First-principles data

Calculations on a two-dimensional crystal of rhombohedral InGaSe<sub>2</sub> (R3m) (layer count 1) with PBE0@PBE yield a theoretical direct band gap of 3.111 eV.
Calculations on a (100)-cut slab of MnP (manganese phosphide) (approximately 8 Å thick, with As on the outermost P sites) with LDA yield a net spin moment of 1.1 μB/atom.
Calculations on a neutral Te vacancy (site 5 of 5) in a sheet of Bi3SbSeTe5 (20-atom cell) with HSE06@PBE yield a theoretical largest eigenvalue gap in the neighborhood of the Fermi level of 0.719 eV and a theoretical HOMO-LUMO gap of 0.719 eV.
With SevenNet-0+D3(BJ) (machine-learned potential), we obtain for the (010) surface of Sc4InN5 (Immm) (6.8 Å film) a surface energy per unit area of 1.6 J/m2.
Calculations on a two-dimensional crystal of trigonal HfSeTe (P3m1) (number of layers: 5) with GGA-PBEsol yield a work function Φ of 4.9 eV.
With GGA-PBEsol, we obtain for a neutral magnesium vacancy defect (Vac<sub>Mg</sub>) in orthorhombic MgInAlO<sub>4</sub> (Imma) (cell size N<sub>atoms</sub> = 28) a total magnetization of the cell of 2 μ_B and a maximum site-projected spin moment of 0.434 μ_B.
Calculations on rhombohedral Au<sub>4</sub>Zn<sub>3</sub>Cd (R-3m) with PET-MAD-S 1.6 (machine-learned potential) yield a mixing energy relative to AuCd and AuZn in the R-3m structure of 25.84 meV/atom.
With TPSS, we obtain for a neutral tantalum vacancy defect (Va<sub>Ta</sub>) in C15 TaV<sub>2</sub> (24-atom supercell, Ta-rich conditions) (remark: doubtful: it includes the strain energy of another functional's geometry) an energy of formation of 6.0 eV.